First-principles data

monoclinic Ga₆InCd₂Zn₃Sr₃ (space group C2, #5) by PET-MAD-S 1.6 (machine-learned potential) → isotropic aggregate V_S 2.319 km/s, elastic-constant Debye temperature T_D 274.0 K
monoclinic Co₄Ca₄SiGeN₂ (space group C2/m, #12) by MACE-MPA-0 (machine-learned potential) → isotropic aggregate V_S 2.691 km/s, elastic-constant Debye temperature T_D 351.8 K